Formula, System, Theory, Remark, Result
amorphous HfO2 with 6.7 OH/nm², "tricarbonyl(trimethylenemethane)ruthenium adsorbed on a full inhibitor layer of (dimethylamino)trimethylsilane (bound by SiMe3(NMe2) + H* → SiC3H9* + C2H7N; 2.5 per nm²), less one molecule per cell,, A = 1.19 nm², P = 10 Pa", transition-state theory on rev-vdW-DF2//r²SCAN+rVV10, not checked against measurements; one patch of a glass that a learned potential made; with estimated vibrations, "log10 of the fractional coverage of physisorbed or chemisorbed intact molecules in equilibrium with the gas at 250 °C, not counting reactions -8.1"
amorphous SiO2 with 4.1 OH per nm², "bis(ethylcyclopentadienyl)ruthenium adsorbed on a full inhibitor layer of 1,2,4-triazole (bound by triazole + OH* → C2H2N3* + H2O; 3.4 per nm²), less one molecule per cell,, 1.45 nm² cell, gas at 10 Pa", transition-state theory on r²SCAN+rVV10, not checked against measurements; one patch of a glass that a learned potential made; the slab has a lower form; with estimated vibrations, "log10 of the fractional coverage of physisorbed or chemisorbed intact molecules in equilibrium with the gas at 250 °C, not counting reactions -6.6"
bare W(110) slab, "(cyclopentadienyl)tris(dimethylamido)hafnium adsorbed on a full inhibitor layer of (dimethylamino)trimethylsilane (bound by SiMe3(NMe2) → SiC5H14N* + ½ H2; 2.0 per nm²), A = 1.48 nm², P = 10 Pa", transition-state theory on optB88-vdW//r²SCAN+rVV10, not checked against measurements; with estimated vibrations, "log10 of the fractional coverage of physisorbed or chemisorbed intact molecules in equilibrium with the gas at 250 °C, not counting reactions -7.4"
amorphous Si3N4 surface with 4.3 NH2 nm⁻² and 4.3 NH nm⁻², "WCl5 adsorbed on a full inhibitor layer of acetylacetone (enol) (bound by Hacac + NH2* → C5H7O2* + NH3; 3.4 per nm²), less one molecule per cell,, A = 1.16 nm², P = 10 Pa", transition-state theory on optB88-vdW//r²SCAN+rVV10, not checked against measurements; one patch of a glass that a learned potential made; the slab has a lower form; with estimated vibrations, "log10 of the fractional coverage of physisorbed or chemisorbed intact molecules in equilibrium with the gas at 400 °C, not counting reactions -0.9"
bare TiN(100), "MoF6 adsorbed on a full inhibitor layer of bis(dimethylamino)dimethylsilane (bound by SiMe2(NMe2)2 → SiC4H12N* + C2H6N*; 1.1 per nm²), 1.78 nm² cell, gas at 10 Pa", transition-state theory on rev-vdW-DF2//r²SCAN+rVV10, not checked against measurements; its electronic state is in doubt; with estimated vibrations, "log10 of the fractional coverage of physisorbed or chemisorbed intact molecules in equilibrium with the gas at 400 °C, not counting reactions 0.0"
bare Ru(0001) slab, "bis(ethylcyclopentadienyl)ruthenium adsorbed on a full inhibitor layer of butanoic acid (bound by nPrCOOH → C4H7O2* + ½ H2; 6.3 per nm²), A = 1.57 nm², P = 10 Pa", transition-state theory on r²SCAN+rVV10, not checked against measurements; with estimated vibrations, "log10 of the fractional coverage of physisorbed or chemisorbed intact molecules in equilibrium with the gas at 250 °C, not counting reactions -10.0"
amorphous Al2O3 with 7.2 OH per nm², "MoCl5 adsorbed on a full inhibitor layer of butanoic acid (bound by nPrCOOH + OH* → C4H7O2* + H2O; 4.5 per nm²), less one molecule per cell,, 1.11 nm² cell, gas at 10 Pa", transition-state theory on HSE06-D3(BJ)//r²SCAN+rVV10, not checked against measurements; one patch of a glass that a learned potential made; the reference layer relaxed to a lower form; the slab has a lower form; with estimated vibrations, "log10 of the fractional coverage of physisorbed or chemisorbed intact molecules in equilibrium with the gas at 400 °C, not counting reactions -2.1"
bare Cu(111), "HfCl4 adsorbed on a full inhibitor layer of hexanethiol (bound by HexSH → C6H13S* + ½ H2; 6.1 per nm²), less one molecule per cell,, 1.48 nm² cell, gas at 10 Pa", transition-state theory on r²SCAN+rVV10, not checked against measurements; with estimated vibrations, "log10 of the fractional coverage of physisorbed or chemisorbed intact molecules in equilibrium with the gas at 250 °C, not counting reactions -8.8"